With HSE06-D3(BJ)//r²SCAN+rVV10 with a CCSD(T) cluster correction, we obtain for the reaction SiH3Cl(g) → SiH2Cl* + H* (dissociative adsorption) at two bonded surface atoms (bare Si and bare Si) on otherwise H-saturated Si(110) (1.25 nm² supercell) (remark: not checked against measurements) an adsorption energy before reaction (negative if bound) of -0.39 eV and a reaction energy (from the separated reactants to the product) of -2.43 eV.

Calculations on the etch step (*O)2SiF2 + H2O(g) → (*O)SiF2(OH) + *OH (H2O breaking the Si-O back bond) on α-quartz SiO₂(0001) with 9.7 geminal OH groups per nm² (1.44 nm² supercell) with rev-vdW-DF2//r²SCAN+rVV10 (remark: not checked against measurements) yield an adsorption energy before reaction (negative if bound) of -0.66 eV and a reaction energy (from the separated reactants to the product) of -0.26 eV.